First-principles data

amorphous In-Ga-Zn oxide (In:Ga:Zn = 2:3:1), O atom (bonded to 4 In; 3.00 Å from the defect) at an O vacancy (charge 0; the missing O was bonded to 1 In and 2 Ga; nearest metals Ga at 1.7 Å, Ga at 1.8 Å, In at 2.6 Å, In at 3.2 Å and Zn at 3.5 Å)
functional: r2SCAN meta-GGA
remark: not checked against measurements; a learned potential made the glass; with the core hole its sign may differ
initial-state ΔBE(O 1s) vs. the O mean in the defect-free film: 0.49 eV
O 1s binding energy shift without final-state effects, relative to the same atom in the absence of the defect: 0.12 eV

fluorine-terminated m-HfO$_2$(001) with a bridging F density of 7.6 nm⁻², F atom (in ClF2; bonded to Cl; F-Cl 1.71 Å) of reacted ClF3 (split into ClF2 (on O) and F (on Hf)), coverage 0.95 per nm²
functional: r²SCAN ΔSCF on r²SCAN+rVV10 geometries
remark: not checked against measurements; one of several forms of this termination; the surface is metastable, as it has a lower form; other products may be lower
F 1s core-electron binding-energy shift relative to molecular ClF$_3$ in the gas phase, F bound to Cl, mean over 3 atoms: -2.76 eV
initial-state part of the F 1s BE shift, referenced to F bonded to Cl in gaseous ClF$_3$, mean over 3 such atoms: -0.80 eV
ΔE$_{FS}$(F 1s) relative to the mean over 3 F atoms bonded to Cl in gaseous ClF$_3$: -1.96 eV

interstitial H in amorphous SnO2, mean over samples, Fermi level at the conduction band minimum, against ½H2
functional: r2SCAN meta-GGA
remark: a learned potential made the glass; the activation energy is too high, to judge by measurements on In-Ga-Zn oxides
E$_{form}$,min + E$_{mig}$ (long-range), charge +1: -0.67 eV

reaction Rh(C2H4)2(acac)* → Rh(C2H4)(acac)* + C2H4* on Rh(111) precovered with 10.2 H per nm², 1.57 nm² cell, acac: acetylacetonate
functional: RPBE//rev-vdW-DF2
remark: DFT didn't follow the whole path
transition-state energy relative to the gas-phase reactant: 1.19 eV

zircon-type HfSiO$_4$, vacancy on the O sublattice neighboring Hf-site Ti (V$_{\mathrm{O}}$–Ti$_{\mathrm{Hf}}$), charge -2, spin 1, about Cs symmetry, nucleus: O with 1 Si at 1.58 Å and 1 Hf at 1.99 Å, 2.89 Å from the atom with the most spin
functional: DD-PBE0 on HSE06 geometries
Fermi contact hyperfine coupling a$_{iso}$ of ¹⁷O: -4.12 MHz
uniaxial hyperfine constant b of the oxygen-17 nucleus (A∥ = a + 2b): -0.87 MHz
eQV_zz/h at the ¹⁷O nucleus: -3.69 MHz
Voronoi spin population of the atom: 0.013 electrons

a-Ga-Zn-O (cation ratio Ga:Zn = 1:1), Zn atom (neighbours O at 1.93, 1.93 and 2.06 Å; H at 1.74 Å; nearest metal Zn at 2.76 Å; 1.74 Å from the defect) at interstitial H (charge -1; as H on metal; nearest metals Zn at 1.7 Å, Zn at 1.8 Å, Zn at 2.3 Å, Zn at 2.4 Å and Zn at 2.7 Å)
functional: r2SCAN meta-GGA
remark: such values missed their lab check; a learned potential made the glass; usually not the lowest form at this charge; includes a lasting rearrangement of the glass
⁶⁷Zn C_Q: -25.4 MHz
quadrupolar asymmetry parameter η$_Q$: 0.42

a bilayer of GaSe-type Ga2SSe (Se-Ga-Ga-S from the bottom) on SnS2 sliding from AbC AccA to AbC BaaB stacking, sites lettered from the bottom, anions in capitals, strained to a common lattice
functional: DFT-LDA
remark: not checked against measurements
ideal interlayer shear strength for sliding from AbC AccA stacking: 415 MPa

c-BN:O (F-43m) with O_N on 6.25% of N sites, 5.3×10²¹ cm⁻³, periodic array of neutral dopants, at the undoped r2SCAN lattice, no spin-orbit coupling
functional: LAK on r²SCAN geometries
remark: not checked against measurements
Fermi level position above the conduction band edge of the undoped host in the rigid-band approximation (RBA) at the same electron count: 1.097 eV
rigid-band density of states at the Fermi level of the undoped host at the same electron concentration: 8.2e+21 per eV per cm³

exchange reaction ReF$_6$(g) + AlI$_3$(g) → ReF$_5$I(g) + AlFI$_2$(g)
functional: PBE0-D3(BJ)//ωB97X-D3(BJ)
remark: not checked against measurements; strong spin-orbit coupling is left out
relative enthalpy of the transition state at 298 K, doublet path, step 2/2, versus separated reactants: -14.1 kJ/mol

reaction SiH$_2$I$_2$* → SiHI$_2$* + H* on Ru/Si-terminated CsCl-type RuSi(110) with 6.2 CO per nm² preadsorbed, 0.97 nm² cell
functional: r²SCAN+rVV10//rev-vdW-DF2
remark: the same calculation in rev-vdW-DF2 missed its lab check on clean surfaces' barriers; it may split as it lands
E$_{TS}$ − E$_{IS}$, with the adsorbed reactant as initial state: 0.54 eV

HF-exposed α-quartz SiO$_2$(0001), 9.7 F nm⁻², with 0.7 HF nm⁻² adsorbed, 1.44 nm² cell
functional: r²SCAN+rVV10
remark: a rebuilt layer, which a real surface needn't reach
highest occupied state of the slab's upper half relative to the vacuum level: -9.10 eV
LUMO level of the upper half of the slab relative to vacuum: -2.02 eV

Si$_3$N$_4$(0001) (beta phase) with surface concentrations of 6.0 × 10¹⁴ F/cm² and 6.0 × 10¹⁴ NH/cm², ligand transfer F* + Ga(NMe2)3 → NMe2* + GaF(NMe2)2, which hands NMe2 to a top Si atom (originally bonded to 3 N and 1 F), 1.50 nm² cell
functional: r²SCAN+rVV10
remark: this method missed its lab check on barriers
E$_a$ from the adsorbed state: 1.05 eV
energy of the TS referenced to the separated reactants: 0.36 eV
energy barrier of the back reaction from an intermediate: 0.74 eV
effective barrier including desorption, defined as the largest rise from any state to a later state: 1.05 eV

clean (110)-oriented InAs surface, surface As atom (bonded to H and 3 In; 0.4 Å below the adsorbate-free surface's top heavy atom) beside the adsorbed product of the step H2 → H* + H* (H2 dissociates at a bond to H), coverage 0.64 per nm²
functional: r²SCAN on r²SCAN+rVV10 geometries
remark: the product may have lower forms
ground-state partial charge on As from Bader analysis: -0.35 e
Bader atomic charge q(As) in the core-hole final state, hole charge counted: -0.40 e

MoOCl$_4$* dissociation to MoOCl$_3$* + Cl* on Si/Mo(321) with 5.4 Si atoms/nm², 1.11 nm² cell
functional: optB88-vdW//rev-vdW-DF2
remark: the same calculation in rev-vdW-DF2 missed its lab check on clean surfaces' barriers; it may split as it lands; further bonds break past the saddle
E$_{TS}$ − E$_{IS}$, with the adsorbed reactant as initial state: 0.17 eV

oxygen vacancy near the SiO$_2$/Si(001) interface, 3.1 Å into the amorphous SiO2 from interface 2, at a site bonded to 2 Si
functional: TASK
remark: one site in one model; one charge is only metastable; the carrier is trapped on other atoms nearby; its rebonding leaves an atom further out short of a bond; the defect moves or rebonds away from this site; the same calculation in HSE06 missed its lab check
(+1/0) charge transition level above the Si VBM: -1.49 eV

La-for-Ti substitution in the TiN(001)/a-HfO$_2$/TiN(001) stack (excess O: 5.2 nm⁻²), 1.2 Å from the electrode's outer plane at interface 1, at a site bonded to 5 N + 1 O, 8.6×10¹³ per cm²
functional: r2SCAN meta-GGA
remark: one site in one model; includes a wider rearrangement of the stack; not checked against measurements
formation energy at the electrode Fermi level, referenced to dhcp La and hcp Ti: -0.25 eV